{"compound": "Ba2YO3F", "space_group": "P4/nmm", "system": "Rb substituting for Ba (5-fold site), 1 in 8", "method": "PET-OMat-S (machine-learned potential)", "substitution energy [eV]": 3.4}
{"compound": "Y3ZnN", "space_group": "Pnma", "system": "Cu substituting for Zn, 1 in 8", "method": "GGA-PBEsol", "substitution energy [eV]": 0.5}
{"compound": "orthorhombic SrRh2Sn2", "space_group": "Cmme", "system": "Bi at the Sn position (Bi_Sn) (5-fold site), 1 in 12", "method": "PET-MAD-S 1.6 (machine-learned potential)", "substitution energy [eV]": 0.6}
{"compound": "monoclinic RbKAuSb", "space_group": "P21/m", "system": "Ca at the Rb position (Ca_Rb), 1 in 8", "method": "GGA-PBEsol", "remark": "doubtful", "substitution energy [eV]": 0.3}
{"compound": "trigonal Pd2SbTe3", "space_group": "P-3", "system": "Nb at the Sb position (Nb_Sb), 1 in 6", "method": "r²SCAN", "substitution energy [eV]": 1.6}
{"compound": "4H-Ag", "system": "substitutional Mg (Mg_Ag) (site 1 of 2), 1 in 48", "method": "r2SCAN+SOC", "remark": "doubtful: it includes the strain energy of another functional's geometry", "substitution energy [eV]": -0.4}
{"compound": "monoclinic CdZn3S2Te2", "space_group": "Cm", "system": "Ag at the Zn position (Ag_Zn) (site 6 of 6), 1 in 12", "method": "HSE", "remark": "doubtful: it includes the strain energy of another functional's geometry", "substitution energy [eV]": 1.3}
{"compound": "Ba2SrMgO", "space_group": "P4/mmm", "system": "Ca substituting for Ba, 1 in 12", "method": "PET-OMAD-S (machine-learned potential)", "substitution energy [eV]": -0.1}